First-principles data

Within PBEsol, the band of the Si-O stretch of OH bonded to Si (mixed with the motion of the slab's own bonds; 4 modes per cell) at the reacting site after the step O-H* + SiMe3Cl → O-SiMe2Cl* + CH4 on hydroxylated α-cristobalite SiO2(101) (single silanols, 4.9 OH/nm²) (cell area 1.6 nm²) (remark: the product may have lower forms) is found to have a d_avg of the bonds involved in the stretching mode of 1.630 angstrom. Within r2SCAN+rVV10, the band of the symmetric C-H stretch of CH3 bonded to N (one mode per cell) at the reacting site after the step SiMe3(NMe2) → SiMe3* + NMe2* on bare beta-Si3N4 (0001) (cell area 1.5 nm²) (remark: the product may have lower forms) is found to have a d_avg of the bonds involved in the stretching mode of 1.098 angstrom and a bond-projected interatomic force constant in Cartesian coordinates of 28.4 eV/Å². Within rev-vdW-DF2, the band of the antisymmetric Mo-O stretch of O bonded to Mo (one mode per cell) at the reacting site before the step O-H* + O-MoO2Cl* → (O)2MoO2* + HCl (earlier: MoO2Cl2 binds at O-H and loses Cl as HCl) on Si(100)-(2×1) with coadsorbed OH and H (one pair per dimer, all OH along one edge of the dimer row) (cell area 1.2 nm²) is found to have a d_avg of the bonds involved in the stretching mode of 1.713 angstrom. The band of the O-H stretch of OH bonded to Ga (one mode per cell) at the reacting site before the step O-SiH2(NEt2)* + H2O → O-SiH2(OH)* + HNEt2 (earlier: SiH2(NEt2)2 binds at O-H and loses NEt2 as HNEt2) on a-InGaZnO4 with 6.9 surface OH sites per nm² (cell area 1.2 nm²) was studied in r2SCAN+rVV10 (remark: one small patch, and a learned potential made the glass), where its d_avg of the bonds involved in the stretching mode equals 0.963 angstrom and its bond-projected interatomic force constant in Cartesian coordinates equals 49.8 eV/Å².